DFT results

According to r2SCAN+rVV10, the band of the N-C stretch of CH3 bonded to N (mixed with the N-C stretch of CH2 bonded to C and N; one mode per cell) at the reacting site before the step O-H* + (O)2Hf(NEtMe)2* → (O)3Hf(NEtMe)* + HNEtMe (earlier: Hf(NEtMe)4 binds at O-H and loses NEtMe as HNEtMe, then the grafted group loses NEtMe as HNEtMe to another O-H) on amorphous SiO2 with 4.1 OH per nm² (1.5 nm² cell) (remark: not checked against measurements; one small patch, and a learned potential made the glass) has an IR intensity per cell with the field normal to the surface of 8.0 km/mol.